Computed values

At the HSE06 hybrid DFT level, BaLaO2I (P21/m) shows a calculated energy gap of 4.85 eV. At the HSE06 hybrid DFT level, Sr2RhTaO6 (Fm-3m) shows a calculated energy gap of 3.30 eV. According to HSE06 hybrid DFT, Li2EuMg2Ge2 (R-3m) has a calculated energy gap of 0.00 eV. At the HSE06 hybrid DFT level, PdInIrO6 (P-31c) shows a calculated energy gap of 0.92 eV. At the HSE06 hybrid DFT level, ScNbPd2Sn2 (Pmn21) shows a calculated energy gap of 0.57 eV. According to HSE06 hybrid DFT, RbYTe2 (P63/mmc) has a calculated energy gap of 2.04 eV. According to HSE06 hybrid DFT, HoSbBr6 (C2) (remark: 4f levels left out) has a calculated energy gap of 3.77 eV. According to r2SCAN+rVV10, MnSbSe3 (Pnma) has a calculated energy gap of 0.00 eV. According to r2SCAN meta-GGA, RbLu(SeO4)2 (C2/m) has a calculated energy gap of 4.74 eV. According to HSE06 hybrid DFT, Ca8AsP3Br4 (R-3m) has a calculated energy gap of 2.22 eV. According to r2SCAN meta-GGA, Tl2MnScO6 (P1) has a calculated energy gap of 0.17 eV. At the r2SCAN+U level, Ac2FeIrO8 (P-1) shows a calculated energy gap of 0.29 eV. At the r2SCAN+rVV10 level, BaIn3Bi2 (C2/m) shows a calculated energy gap of 0.00 eV. According to r2SCAN meta-GGA, Fe12Ge3As2 (R32) has a calculated energy gap of 0.00 eV. According to HSE06 hybrid DFT, LiPaPN (P4/nmm) has a calculated energy gap of 0.53 eV. At the HSE06 hybrid DFT level, Cs2CmBr6 (P-3m1) shows a calculated energy gap of 0.00 eV. In the lab, Y2C (R-3m) shows a band gap of 0 eV (metallic, no gap). At the r2SCAN meta-GGA level, Y2C (P63/mmc) shows a calculated energy gap of 0.00 eV. According to HSE06 hybrid DFT, Zn(AsF6)2 (P-1) has a calculated energy gap of 7.03 eV. According to HSE06 hybrid DFT, K2UPuTe4 (P2/m) has a calculated energy gap of 0.83 eV. According to HSE06 hybrid DFT, RbCmSe4 (P4/nbm) has a calculated energy gap of 1.38 eV. According to r2SCAN meta-GGA, Ba3Pd2Cu2 (C2/m) has a calculated energy gap of 0.00 eV. According to r2SCAN meta-GGA, Zr4C2P (Cmcm) has a calculated energy gap of 0.00 eV. According to HSE06 hybrid DFT, C14H14B2N2O12Pt (P-1) has a calculated energy gap of 3.08 eV. According to r2SCAN meta-GGA, CsYbP2O7 (P21/c) has a calculated energy gap of 0.99 eV. According to r2SCAN meta-GGA, La2PdPt3Al2 (P3m1) has a calculated energy gap of 0.00 eV. At the HSE06 hybrid DFT level, InSnF3 (Cmcm) shows a calculated energy gap of 2.30 eV. At the HSE06 hybrid DFT level, NpCl4 (C2/m) shows a calculated energy gap of 2.76 eV. According to HSE06 hybrid DFT, ordered K1.5Na0.5BeF4 (P-3m1) has a calculated energy gap of 9.27 eV. According to r2SCAN+U, Cs2CaPuBr6 (Fm-3m) has a calculated energy gap of 0.80 eV. At the HSE06 hybrid DFT level, C14H16CuN8O10 (P-1) shows a calculated energy gap of 3.70 eV. According to HSE06 hybrid DFT, Tl2TcCl6 (P-3m1) has a calculated energy gap of 2.82 eV. At the HSE06 hybrid DFT level, CsCuUSe3 (Cmcm) shows a calculated energy gap of 2.10 eV.